At the PBE level, NaLiNb2O6 (R3) shows an alloy formation enthalpy from the R-3 parent compounds LiNbO3 and NaNbO3 of 9.440 meV per atom.